Simulation summary

* ZrSSe, sheet: PW91 (remark: doubtful) valence band maximum below the vacuum level 6.01 eV
* HfTiN2Cl2, sheet: DFT-PBEsol (remark: doubtful) valence band maximum below the vacuum level 6.92 eV